{"compound": "CdMnSe2", "space_group": "C2/m", "system": "+1% biaxial strain in the (010) plane", "method": "PBEsol", "magnetic moment per atom [μB per atom]": 0.00}
{"compound": "Co2Ni2SiGe", "space_group": "P-6m2", "method": "r²SCAN", "magnetic moment per atom [μB per atom]": 0.42}
{"compound": "manganese nickel copper antimonide (Mn2NiCuSb2)", "space_group": "No. 160", "method": "WC", "magnetic moment per atom [μB per atom]": 1.42}
{"compound": "YVS6", "system": "sheet, +4.8% biaxial strain in its plane", "method": "LDA", "magnetic moment per atom [μB per atom]": 0.07}
{"compound": "magnesium nickel fluoride (MgNiF4)", "space_group": "No. 65", "method": "LAK", "magnetic moment per atom [μB per atom]": 0.33}
{"compound": "NiI2", "space_group": "C2/m", "system": "-0.8% uniaxial strain along [100]", "method": "rVV10", "magnetic moment per atom [μB per atom]": 0.00}
{"compound": "CrGaS2I2", "space_group": "Pmm2", "method": "LDA", "magnetic moment per atom [μB per atom]": 0.50}
{"compound": "FeLiAs2O7", "space_group": "No. 5", "system": "lattice fixed to that of LiScAs2O7", "method": "PBEsol", "magnetic moment per atom [μB per atom]": 0.45}
{"compound": "CoAgAl2 intermetallic", "space_group": "No. 123", "system": "(001) biaxial strain, ε = -1%", "method": "r²SCAN", "magnetic moment per atom [μB per atom]": 0.14}
{"compound": "Mn2PVS6", "system": "nanosheet", "method": "PBE", "magnetic moment per atom [μB per atom]": 1.00}
{"compound": "beta-Ni2As2O7", "space_group": "C2/m", "method": "PBE+U", "magnetic moment per atom [μB per atom]": 0.00}
{"compound": "tantalum vanadium oxide (TaVO4)", "space_group": "No. 65", "method": "LDA+U", "remark": "not the ground state", "magnetic moment per atom [μB per atom]": 0.00}
{"compound": "zirconium vanadium sulfide (ZrVS4)", "space_group": "No. 187", "method": "r²SCAN", "remark": "doubtful", "magnetic moment per atom [μB per atom]": 0.17}
{"compound": "Ag4MnSeO6", "space_group": "C2/c", "method": "r²SCAN", "magnetic moment per atom [μB per atom]": 0.00}
{"compound": "scandium bismuth iron oxide (ScBi2FeO6)", "space_group": "No. 146", "method": "SCAN", "magnetic moment per atom [μB per atom]": 0.50}
{"compound": "FeCrCN", "space_group": "No. 156", "system": "(0001) biaxial strain, ε = -1.6%", "method": "LDA", "magnetic moment per atom [μB per atom]": 0.52}